HSE06+D3(BJ) run on ordered TiPtS3Te0.5Se0.5 in P1, #1 finished: CBM effective mass = 0.40 m0
r2SCAN run on Nb3Se4 in P63/m, #176, (0001) face, 6.9 Å film finished: ⟨dNN⟩ = 2.516 angstrom, film thickness (nucleus to nucleus) = 5.799 angstrom, minimum distance between any two atoms = 2.427 angstrom
HISS run on PtNi4 in I4/m, #87, (110) face, 8.0 Å film finished: work function Φ = 4.17 eV
r2SCAN run on WNi3Zn2 in P4/mmm, #123, (110) face, 7.5 Å film finished: ⟨dNN⟩ = 2.470 angstrom, film thickness (nucleus to nucleus) = 5.898 angstrom, minimum distance between any two atoms = 2.414 angstrom
HSE06 run on V6Al2C in Immm, #71, neutral vanadium vacancy (14-fold site), 36-atom cell finished: mean density of states in a window of roughly ±0.4 eV centred on EF = 0.437 states/eV per atom
vdW-DF2 run on Pd7Ge in Fm-3m, #225 finished: mean density of states in a window of roughly ±0.4 eV centred on EF = 1.298 states/eV per atom
r2SCAN run on SrAuBi in P-6m2, #187, (11-20) face, 14.3 Å film finished: ⟨dNN⟩ = 2.966 angstrom, film thickness (nucleus to nucleus) = 12.72 angstrom, minimum distance between any two atoms = 2.720 angstrom
HISS run on tavorite LiPVO4F finished: theoretical E_gap (HOMO-LUMO) = 4.604 eV, maximum site-projected spin moment = 1.672 μB
r2SCAN run on LiCaGaN2 in P21/c, #14, (010) face, 6.9 Å film finished: theoretical smallest direct gap = 2.076 eV
HSE06 run on TaNbWRu in F-43m, #216, (110) face, 4.5 Å film finished: theoretical bandgap = 0.00 eV
r²SCAN+SOC run on Ca2Pd9Sb4 in P-3m1, #164, neutral interstitial palladium, 45-atom cell, from the pure elements (remark: doubtful: it includes the strain energy of another functional's geometry) finished: E_f = -0.33 eV
SCAN run on rhombohedral lanthanum iron oxide in R-3c, #167 finished: net spin moment = 0.98 μ_B/atom; vs experiment: LaFeO3 (orthorhombic perovskite, Pnma): saturation moment per atom 0.0088 μB (single crystal, in a saturating field, weak ferromagnetic moment of canted antiferromagnet)